First-principles data

r2SCAN gives InNaSi2O6 (space group C2/c) a lattice thermal conductivity along a at 300 K by the Boltzmann equation in r2SCAN of 3.80 W/(m K), a lattice thermal conductivity along b at 300 K by the Boltzmann equation in r2SCAN of 3.29 W/(m K), a lattice thermal conductivity along c at 300 K by the Boltzmann equation in r2SCAN of 6.43 W/(m K), a free path beyond which half of the heat is carried at 300 K by the Boltzmann equation in r2SCAN of 15.0 nm, a mean lattice thermal conductivity with one isotope of each element at 300 K by the Boltzmann equation in r2SCAN of 4.51 W/(m K) and a share of the heat-carrying phonons' scattering that is by four-phonon collisions at 300 K by the Boltzmann equation in r2SCAN of 13.9 %.
r2SCAN gives Ta3C2O (space group C2/m) a density of 14.24 g/cm³, an energy above competing phases of 227 meV/atom, a cohesive energy of 8.03 eV/atom and a states at Fermi level of 0.28 per eV per atom.
r2SCAN gives cesium bismuth molybdate (space group Pccm) a volume of 17 Å³/atom.
HSE06+D3 predicts that BiAsS3 (space group P21/c) has a calculated least direct gap of 2.06 eV, a density of 5.60 g/cm³ and an energy above competing phases of 33 meV/atom.
r2SCAN gives Mn3Fe (space group Pmmm) a ratio of the second-greatest to the greatest of the three principal plasma energies of 0.92, a share of sunlight that a flat surface absorbs of 42 %, a transmittance of daylight through a film 10 nm thick of 21 %, a plasmonic quality −ε1/ε2 at 633 nm of 0.00, a reflectance at 633 nm of 55 % and a contrast of the reflectance between polarisations at 633 nm of 3 points.
the Boltzmann equation for a metal (r2SCAN, scaled by Ziman's formula, with PBEsol's spin-orbit correction) gives intermetallic Y6Mg5Sn (space group Cmmm) a phonon-limited resistivity at 77 K by Ziman's formula in r2SCAN, with any correction for spin-orbit coupling of 10.10 μΩ cm.
r2SCAN predicts that the (10-1) surface of Bi5Rh2O12 (space group C2/m) has a surface energy of 0.4 J/m2.
AMSET without the carriers' screening of phonons (r2SCAN's bands fitted to HSE06's, with spin-orbit coupling) gives thallium bromide (TlBr2) (space group Pnna) a share of polar phonons in the pure crystal's scattering of holes at 600 K of 93 %, a ratio of the best axis's peak power factor with holes at 600 K by AMSET to the worst axis's at that doping of 1.8, a peak power factor with holes at 600 K by AMSET along the best axis of 0.4 μW/(cm K²), a conductivity with 10¹⁹ holes per cm³ at 600 K by AMSET of 0.00 S/cm and a mobility with 10¹⁹ holes per cm³ at 600 K by AMSET of 0.0 cm²/(V s).
r2SCAN+rVV10 predicts that Laves phase Bi2Cs (space group Fd-3m) has a net magnetic moment of 0.0 μB/atom.
r2SCAN predicts that InAgSeS (space group I212121) has an electron-phonon coupling λ with 0.1 holes per atom in r2SCAN of 0.52, a logarithmic mean energy of the phonons that couple with 0.1 holes per atom in r2SCAN of 7.3 meV, a superconducting temperature by anisotropic theory with 0.1 holes per atom in r2SCAN of 1.1 K and a superconducting temperature with 0.1 holes per atom in r2SCAN of 1.0 K.
perturbation theory (r2SCAN) gives ordered Mg0.25Cd0.5Zn0.25Se (space group I-4) an electronic permittivity, as AMSET was given it of 5.8.
r2SCAN predicts that the (111) calcium carbide-III surface (space group C2/m) has an ionization energy of 5.4 eV.